Cl atom loss from gas-phase IrCl2(NH2)⁻ to give IrCl(NH2)⁻
functional: ωB97M-V//ωB97X-D3(BJ)
remark: not checked against measurements
dissociation energy D_0: 3.30 eV

Si(100)-2×1:H, with a single H on every dimer atom, reaction Si-H* + Si2H6 → Si-SiH3* + SiH4, 1.18 nm² supercell
functional: r²SCAN+rVV10
length of the new Si-Si bond in the product: 2.34 Å

beta-Ga2O3 (C2/m), As on Ga's site, on the 4i site with 6 O neighbours at a mean 2.00 Å, with the pure elements as reservoirs
functional: HSE06
remark: not checked against measurements
defect formation energy at mid-gap: 2.10 eV
favoured charge state with the Fermi energy at the middle of the band gap: 2 e
E_f(q = +2, EF = E_VBM): -2.12 eV
E_f(q = 0, EF = E_VBM): 3.71 eV

surface step CH2CH* + O* → C2H2* + OH* on the (211) face of iridium
functional: optB88-vdW//rev-vdW-DF2
remark: not checked against measurements
reaction energy with each species adsorbed separately: -0.01 eV

loss of one O atom from adsorbed WO2F2 to the surface, forming WOF2* and O*, on Si-terminated WSi2(112) in the tetragonal phase
functional: rev-vdW-DF2
breaking W-O bond distance at the TS: 2.92 Å
TS imaginary mode frequency with a frozen slab (absolute value): 36 cm⁻¹
net Bader charge on the adsorbate in the activated complex: -2.46 e
E_ZPE(TS) − E_ZPE(IS): -0.02 eV

adsorbate-free Mo (110) facet, O atom (bonded to C and Si, and to 2 Mo of the surface) of intact adsorbed Si(OEt)4, at a coverage of 0.89/nm²
functional: PBEsol ΔSCF on r²SCAN+rVV10 geometries
remark: its lab check passed, but had no case like this; partly dissociated, with a bond stretched by over 18%
O 1s XPS peak position on a Fermi-referenced binding-energy scale calibrated with one measured line: 532.15 eV

surface reaction IrI2* → IrI* + I* on the Si-terminated IrSi(011) surface (axes b < a < c)
functional: optB88-vdW//rev-vdW-DF2
remark: the same calculation in rev-vdW-DF2 missed its lab check
energy barrier for the surface reaction from the adsorbed initial state: 0.24 eV

amorphous In-Ga mixed oxide with a molar In-to-Ga ratio of 3:1, In atom (bonded to 6 O; 3.64 Å from the defect) at interstitial H (charge +1; as a hydroxyl; nearest metals Ga at 2.5 Å, In at 2.7 Å, Ga at 2.9 Å, Ga at 3.2 Å and In at 3.2 Å)
functional: HSE06 on r²SCAN geometries
remark: such values missed their lab check, which had only other elements; a learned potential made the glass
nuclear quadrupole interaction constant C_Q(¹¹⁵In): 129 MHz